DFT results

## TiTaMo4 in Cmmm
PET-OMat-S (machine-learned potential) results
formation enthalpy: -0.16 eV per atom

## ordered Cs1.5K1.5H2F in C2
PET-MAD-S 1.6 (machine-learned potential) results
formation enthalpy: -1.13 eV per atom

## Ba5Sr2 in R-3m
r2SCAN results
formation enthalpy: 0.00 eV per atom

## Rh2Al3In3 in Pmc21
PBEsol results
formation enthalpy: -0.42 eV per atom

## AgTaS3 in Cmcm
r2SCAN results
formation enthalpy: -0.80 eV per atom

## SrRh2Ga2 in I4/mmm
SOGGA results
remark: doubtful: it includes the strain energy of another functional's geometry
formation enthalpy: -0.63 eV per atom

## Sr3Au2SnPb3 in Cm
MACE-MPA-0 (machine-learned potential) results
remark: doubtful: this method may have relaxed the cell to another structure than the given one
formation enthalpy: -0.53 eV per atom

## ordered In0.2Al0.8P0.2As0.8 in Cm
HSE06 results
formation enthalpy: -0.58 eV per atom

## Zr2B in R3m
PET-OMAD-S (machine-learned potential) results
formation enthalpy: -0.52 eV per atom

## B8As3P5 in Cm
RPA@r2SCAN results
formation enthalpy: -0.35 eV per atom

## La4In3 in R-3
PBEsol results
formation enthalpy: -0.45 eV per atom

## BaGaAlTe4 in P4/nbm
r2SCAN results
formation enthalpy: -1.02 eV per atom

## HfZrVTe2Se4 in P1
r2SCAN+D3(BJ) results
formation enthalpy: -1.11 eV per atom

## ordered Ga0.5Al0.5P0.5Sb0.5 in Cm
PET-OMAD-S (machine-learned potential) results
formation enthalpy: -0.25 eV per atom

## Sr3MgIn2 in P4/mmm
r2SCAN+SOC results
remark: doubtful: it includes the strain energy of another functional's geometry
formation enthalpy: -0.38 eV per atom

## Sc2PdAg in Fm-3m
r2SCAN results
formation enthalpy: -0.60 eV per atom